r2SCAN, with independent particles run on Sr₄Ru₃O₁₀ in Cmce finished: imaginary refractive index k of the film at 248 nm = 0.65, optical constant n of the film at a wavelength of 248 nm = 2.11
r2SCAN with the gap of HSE06, with independent particles run on Sr₅Ca₄MgTe₁₀ in P2/m finished: imaginary refractive index k of the film at 248 nm = 1.48, optical constant n of the film at a wavelength of 248 nm = 2.86